Simulation summary

Ag2ZnSiO4 (space group #7), +0.5% uniaxial strain along [001]; HSE12; theoretical bandgap: 2.75 eV
BClBrI (space group P21/m); rVV10; electron effective mass m*: 1.77 m0
Ag2Te2Se (space group C2/m); HISS; electronic density of states near the Fermi level (within about 0.2 eV): 0.334 states/eV per atom
RbCaIrH6 (space group #216); DFT (r2SCAN); atomic volume: 12.8 A^3/atom
TaHfMoRh (space group #99), on the lattice of TaNbMoRh; HSEsol (remark: doubtful); mean carrier speed at the Fermi energy: 3.676 10⁵ m/s
Pb2GeSSe2 (space group Imm2); mBEEF; direction-averaged hole mass mh (harmonic mean): 0.171 m0
Mg6InAl (space group #38); DFT (PBEsol); theoretical bandgap: 0.00 eV
Fe2Co (space group #227), on the lattice of Fe2Pd; DFT (r2SCAN); electronic density of states near the Fermi level (within about 0.2 eV): 0.576 states/eV per atom; spin polarization near the Fermi level: -54.98 %; maximum local spin moment: 2.844 μ_B
BeZnHg4TeSe5 (space group #8); DFT (PBEsol); transverse elastic wave velocity in the polycrystal: 1.592 km s⁻¹; elastic Debye temperature θD: 179.4 K
GdSc4 (space group #139); MACE-MPA-0 (machine-learned potential) (remark: not the ground state); arithmetic mean of the Voigt and Reuss shear moduli: 23.42 GPa; E_Hill: 60.06 GPa; second-order elastic constant C11: 88.80 GPa; second-order elastic constant C12: 14.72 GPa; second-order elastic constant C13: 39.00 GPa; second-order elastic constant C33: 52.75 GPa
Mg2SrO3 (space group P-3m1); HSE06+BSE; 589 nm refractive index with excitonic contributions included: 1.960
SrGaAlTe4 (space group P4/nbm); r2SCAN+D3(BJ)-ATM; atomic volume: 32.8 A^3/atom